DFT-LDA run on ordered Cd0.25Hg0.75S (#215) (remark: doubtful: it includes the strain energy of another functional's geometry) finished: energy of mixing from CdS and HgS in the F-43m structure = 2.282 meV/atom